Simulation summary

Task: estimate the PBE result for monoclinic Nb4AsP3 [No. 5] (-2.4% uniaxial strain along [010]).
Answer: energy difference ΔE with respect to the unstrained lattice 6.157 meV atom⁻¹ and uniaxial stress (+ tensile, − compressive) -4.953 GPa

Q: What does PET-OMat-S (machine-learned potential) give for a sheet of BiInSb2Te6 (-1.2% biaxial strain in its plane)?
A: The energy difference ΔE with respect to the unstrained lattice is 1.965 meV atom⁻¹ and the average in-plane stress (tensile positive) is -0.812 N/m.

Task: estimate the CHGNet 0.3.0 (machine-learned potential) result for In4NAs3 [Pmm2] (-2% biaxial strain in the (010) plane).
Answer: energy difference ΔE with respect to the unstrained lattice 2.476 meV atom⁻¹ and average of the two in-plane principal stresses (tension taken as positive) -0.741 GPa

Q: What does MACE-MPA-0 (machine-learned potential) give for Cr2SeTe [Amm2] (-2.25% biaxial strain in the (100) plane, other dimensions held)?
A: The energy difference ΔE with respect to the unstrained lattice is 8.407 meV atom⁻¹ and the average of the two in-plane principal stresses (tension taken as positive) is -2.612 GPa.

Q: What does PBE give for Pb4Zn2SeTe5 [Pm] (-1% uniaxial strain along [100])?
A: The energy difference ΔE with respect to the unstrained lattice is 0.213 meV atom⁻¹ and the uniaxial stress (+ tensile, − compressive) is -0.153 GPa.

Task: estimate the PBE result for tetragonal B2S2Te [No. 109] (-1.2% uniaxial strain along [110]).
Answer: energy difference ΔE with respect to the unstrained lattice 0.985 meV atom⁻¹ and uniaxial stress (+ tensile, − compressive) -1.536 GPa

Q: What does LDA give for AlSiGeTaO8 [I-4m2] (+1% biaxial strain in the (001) plane)?
A: The energy difference ΔE with respect to the unstrained lattice is 2.536 meV atom⁻¹ and the average of the two in-plane principal stresses (tension taken as positive) is 4.426 GPa.

Q: What does SevenNet-0 (machine-learned potential) give for PX-phase PbTiO3 (+1% biaxial strain in the (110) plane)?
A: The energy difference ΔE with respect to the unstrained lattice is 1.186 meV atom⁻¹ and the average of the two in-plane principal stresses (tension taken as positive) is 1.218 GPa.

Q: What does MACE-MPA-0 (machine-learned potential) give for Sc2GeSi [Amm2] (+0.5% biaxial strain in the (001) plane)?
A: The energy difference ΔE with respect to the unstrained lattice is 0.665 meV atom⁻¹ and the average of the two in-plane principal stresses (tension taken as positive) is 1.132 GPa.

Task: estimate the MACE-MPA-0 (machine-learned potential) result for trigonal Sr3HfTi2O9 (strontium hafnium titanium oxide) [No. 164] (+3% biaxial strain in the (0001) plane).
Answer: energy difference ΔE with respect to the unstrained lattice 22.79 meV atom⁻¹ and average of the two in-plane principal stresses (tension taken as positive) 9.184 GPa

Task: estimate the PET-OMat-S (machine-learned potential) result for orthorhombic La2Ti2O7 (lanthanum titanium oxide) [No. 36] (-1.5% biaxial strain in the (001) plane).
Answer: energy difference ΔE with respect to the unstrained lattice 3.894 meV atom⁻¹ and average of the two in-plane principal stresses (tension taken as positive) -3.229 GPa

Q: What does rigid-ion Morse (force field) give for tetragonal Ba3ZrTi2O9 (barium zirconium titanium oxide) [No. 99] (+3% uniaxial strain along [100]) (remark: doubtful)?
A: The energy difference ΔE with respect to the unstrained lattice is 7.602 meV atom⁻¹ and the uniaxial stress (+ tensile, − compressive) is 5.757 GPa.

Q: What does PET-MAD-S 1.6 (machine-learned potential) give for WTiSi2 [Pmm2] (+2% biaxial strain in the (001) plane, other dimensions held)?
A: The energy difference ΔE with respect to the unstrained lattice is 14.82 meV atom⁻¹ and the average of the two in-plane principal stresses (tension taken as positive) is 7.822 GPa.

Task: estimate the LDA result for α-Mg3Sb2 (+1.6% uniaxial strain along [0001], other dimensions held).
Answer: energy difference ΔE with respect to the unstrained lattice 1.658 meV atom⁻¹ and uniaxial stress (+ tensile, − compressive) 1.342 GPa

Q: What does EAM (force field) give for hexagonal Ta-W-Co compound TaWCo6 [No. 187] (+0.75% biaxial strain in the (11-20) plane)?
A: The energy difference ΔE with respect to the unstrained lattice is -0.190 meV atom⁻¹ and the average of the two in-plane principal stresses (tension taken as positive) is 0.287 GPa.

Task: estimate the PBE result for SiGe [R-3m] (-1% biaxial strain in the (0001) plane).
Answer: energy difference ΔE with respect to the unstrained lattice 2.593 meV atom⁻¹ and average of the two in-plane principal stresses (tension taken as positive) -1.900 GPa

Task: estimate the PBE+D3(BJ)+U result for wurtzite-derived ZnSiN2 (-0.5% biaxial strain in the (001) plane).
Answer: energy difference ΔE with respect to the unstrained lattice 0.798 meV atom⁻¹ and average of the two in-plane principal stresses (tension taken as positive) -2.404 GPa

Task: estimate the CHGNet 0.3.0 (machine-learned potential) result for a 2D slab of CdSeMoO6 (+0.5% biaxial strain in its plane).
Answer: energy difference ΔE with respect to the unstrained lattice 0.234 meV atom⁻¹ and average in-plane stress (tensile positive) 0.489 N/m

Task: estimate the SevenNet-l3i5 (machine-learned potential) result for monoclinic Sn6PbSi3 (tin lead silicide) [No. 8] (-4.5% uniaxial strain along [100], other dimensions held).
Answer: energy difference ΔE with respect to the unstrained lattice 14.08 meV atom⁻¹ and uniaxial stress (+ tensile, − compressive) -3.232 GPa

Q: What does PBE give for rhombohedral BaTiO3 [No. 160] (+2% uniaxial strain along [0001], other dimensions held)?
A: The energy difference ΔE with respect to the unstrained lattice is 2.792 meV atom⁻¹ and the uniaxial stress (+ tensile, − compressive) is 3.519 GPa.

Task: estimate the r2SCAN result for MgZn3O4 [P3m1] (+1% biaxial strain in the (0001) plane, other dimensions held).
Answer: energy difference ΔE with respect to the unstrained lattice 2.381 meV atom⁻¹ and average of the two in-plane principal stresses (tension taken as positive) 3.243 GPa

Task: estimate the MACE-MPA-0 (machine-learned potential) result for hexagonal Ti5Ge3 (titanium germanide) [No. 193] (-2% biaxial strain in the (0001) plane).
Answer: energy difference ΔE with respect to the unstrained lattice 14.22 meV atom⁻¹ and average of the two in-plane principal stresses (tension taken as positive) -7.248 GPa

Task: estimate the PBEsol result for orthorhombic In2GaSb2Bi [No. 44] (-1.5% uniaxial strain along [001]).
Answer: energy difference ΔE with respect to the unstrained lattice 0.873 meV atom⁻¹ and uniaxial stress (+ tensile, − compressive) -0.498 GPa

Q: What does EAM (force field) give for hexagonal W-Mo-Co compound WMoCo6 [No. 187] (+2% uniaxial strain along [11-20])?
A: The energy difference ΔE with respect to the unstrained lattice is -48.30 meV atom⁻¹ and the uniaxial stress (+ tensile, − compressive) is -9.059 GPa.

Q: What does MACE-MPA-0+D3(BJ) (machine-learned potential) give for monoclinic YLuTa2O8 (yttrium lutetium tantalum oxide) [No. 3] (-2.4% biaxial strain in the (010) plane)?
A: The energy difference ΔE with respect to the unstrained lattice is 14.74 meV atom⁻¹ and the average of the two in-plane principal stresses (tension taken as positive) is -8.195 GPa.

Q: What does PET-OMat-S (machine-learned potential) give for a 2D slab of CdF2 (cadmium fluoride) (+1% biaxial strain in its plane)?
A: The energy difference ΔE with respect to the unstrained lattice is 1.291 meV atom⁻¹ and the average in-plane stress (tensile positive) is 0.549 N/m.

Q: What does PBE give for hexagonal BaBPF10 [No. 189] (+1.5% biaxial strain in the (0001) plane)?
A: The energy difference ΔE with respect to the unstrained lattice is 0.586 meV atom⁻¹ and the average of the two in-plane principal stresses (tension taken as positive) is 0.505 GPa.

Q: What does MACE-MPA-0+D3(BJ) (machine-learned potential) give for monoclinic Al2PAs [No. 8] (-0.5% uniaxial strain along [100])?
A: The energy difference ΔE with respect to the unstrained lattice is 0.223 meV atom⁻¹ and the uniaxial stress (+ tensile, − compressive) is -0.671 GPa.

Q: What does PBE give for HfTi3Si4 [Pm] (+2.4% biaxial strain in the (001) plane, other dimensions held) (remark: doubtful)?
A: The energy difference ΔE with respect to the unstrained lattice is 18.25 meV atom⁻¹.

Q: What does MEAM (force field) give for hexagonal TiN (titanium nitride) [No. 194] (+2% uniaxial strain along [11-20], other dimensions held)?
A: The energy difference ΔE with respect to the unstrained lattice is 8.208 meV atom⁻¹ and the uniaxial stress (+ tensile, − compressive) is 13.18 GPa.

Q: What does PBE give for rhombohedral InGaZnO4 (indium gallium zinc oxide) [No. 160] (+2.4% biaxial strain in the (0001) plane)?
A: The energy difference ΔE with respect to the unstrained lattice is 9.453 meV atom⁻¹ and the average of the two in-plane principal stresses (tension taken as positive) is 4.910 GPa.

Q: What does vdW-DF give for hexagonal BN [No. 187] (+4.5% biaxial strain in the (0001) plane, other dimensions held)?
A: The energy difference ΔE with respect to the unstrained lattice is 107.0 meV atom⁻¹ and the average of the two in-plane principal stresses (tension taken as positive) is 36.47 GPa.